With r²SCAN+rVV10, we obtain for a free-standing (110) film of 10 cation layers cut from rock salt (Fm-3m) MgO (2×2 cell, with 1 × (O replaced by 2 F) on each face per 50 Å² cell) (remark: not checked against measurements) a tensile surface stress along the 5.92 Å in-plane lattice vector (compression negative) of -3.51 N/m, a surface stress perpendicular to the 5.92 Å cell edge (tensile positive) of 2.93 N/m and a magnitude of the surface shear stress along the 5.92 Å cell edge of 0.09 N/m.